First-principles data

DFT-r2SCAN predicts that FeSeS (Pmn21) has a DOS effective mass m_d* of the conduction band of 3.4 mₑ, a N_c at room temperature of 1.6e+20 cm⁻³, a spacing of the two lowest CBs of 0.00 eV, a hole effective mass m_h* of 1.0 mₑ, a hole DOS effective mass of 1.6 mₑ and an effective density of states in the valence band at room temperature of 5e+19 cm⁻³.
r²SCAN+rVV10 gives C4H7AsO2S2 (Fdd2) a DOS effective mass m_d* of the conduction band of 5.0 mₑ, a N_c at room temperature of 2.8e+20 cm⁻³, a spacing of the two lowest CBs of 0.00 eV, a hole effective mass m_h* of 3.2 mₑ, a hole DOS effective mass of 7.6 mₑ and an effective density of states in the valence band at room temperature of 5.3e+20 cm⁻³.
r²SCAN+rVV10 predicts that C12H12AgN3O3S (P-1) has a DOS effective mass m_d* of the conduction band of 9.2 mₑ, a N_c at room temperature of 7e+20 cm⁻³, a spacing of the two lowest CBs of 0.01 eV, a hole DOS effective mass of 16 mₑ, an effective density of states in the valence band at room temperature of 1.6e+21 cm⁻³ and a valence-band separation E_v1 − E_v2 of 0.00 eV.
r²SCAN+rVV10 predicts that KLu5Se8 (C2/m) has a DOS effective mass m_d* of the conduction band of 0.68 mₑ, a N_c at room temperature of 1.4e+19 cm⁻³, a spacing of the two lowest CBs of 0.49 eV, a hole effective mass m_h* of 0.71 mₑ, a hole DOS effective mass of 0.92 mₑ and an effective density of states in the valence band at room temperature of 2.2e+19 cm⁻³.
DFT-r2SCAN predicts that Ag2GeTeO6 (P-31c) has a DOS effective mass m_d* of the conduction band of 0.26 mₑ, a N_c at room temperature of 3.4e+18 cm⁻³, a spacing of the two lowest CBs of 1.63 eV, a hole effective mass m_h* of 2.1 mₑ, a hole DOS effective mass of 5.3 mₑ and an effective density of states in the valence band at room temperature of 3.1e+20 cm⁻³.
r²SCAN+rVV10 gives C10H4O2S4 (P-1) a DOS effective mass m_d* of the conduction band of 4.8 mₑ, a N_c at room temperature of 2.6e+20 cm⁻³, a spacing of the two lowest CBs of 0.09 eV, a hole effective mass m_h* of 3.9 mₑ, a hole DOS effective mass of 4.1 mₑ and an effective density of states in the valence band at room temperature of 2.1e+20 cm⁻³.
r²SCAN+rVV10 gives Ba2Ca2BiSbO (I4mm) a DOS effective mass m_d* of the conduction band of 0.26 mₑ, a N_c at room temperature of 3.4e+18 cm⁻³, a spacing of the two lowest CBs of 0.89 eV, a hole effective mass m_h* of 0.26 mₑ, a hole DOS effective mass of 0.78 mₑ and an effective density of states in the valence band at room temperature of 1.7e+19 cm⁻³.
DFT-r2SCAN predicts that cubic antiperovskite Mg3AsN has a DOS effective mass m_d* of the conduction band of 0.77 mₑ, a N_c at room temperature of 1.7e+19 cm⁻³, a spacing of the two lowest CBs of 0.00 eV, a hole effective mass m_h* of 0.60 mₑ, a hole DOS effective mass of 1.3 mₑ and an effective density of states in the valence band at room temperature of 3.6e+19 cm⁻³.
r²SCAN+U+rVV10 predicts that Li4MoBr6F (F-43m) has a DOS effective mass m_d* of the conduction band of 0.80 mₑ, a N_c at room temperature of 1.8e+19 cm⁻³, an energy separation to the next conduction band of the same spin of 0.30 eV, a hole effective mass m_h* of 2.5 mₑ, a hole DOS effective mass of 3.3 mₑ and an effective density of states in the valence band at room temperature of 1.5e+20 cm⁻³.
r²SCAN+rVV10 predicts that CaMgAsCl (R-3m) has a DOS effective mass m_d* of the conduction band of 1.2 mₑ, a N_c at room temperature of 3.4e+19 cm⁻³, a spacing of the two lowest CBs of 0.57 eV, a hole effective mass m_h* of 1.2 mₑ, a hole DOS effective mass of 2.8 mₑ and an effective density of states in the valence band at room temperature of 1.2e+20 cm⁻³.
DFT-r2SCAN gives NdBi(PO4)2 (I-4m2) a DOS effective mass m_d* of the conduction band of 5.1 mₑ, a N_c at room temperature of 2.9e+20 cm⁻³, a spacing of the two lowest CBs of 0.26 eV, a hole effective mass m_h* of 1.3 mₑ, a hole DOS effective mass of 3.4 mₑ and an effective density of states in the valence band at room temperature of 1.6e+20 cm⁻³.
DFT-r2SCAN gives Tl2CaSnO6 (R3) a DOS effective mass m_d* of the conduction band of 0.25 mₑ, a N_c at room temperature of 3.1e+18 cm⁻³, a spacing of the two lowest CBs of 3.13 eV, a hole effective mass m_h* of 5.9 mₑ, a hole DOS effective mass of 11 mₑ and an effective density of states in the valence band at room temperature of 9.2e+20 cm⁻³.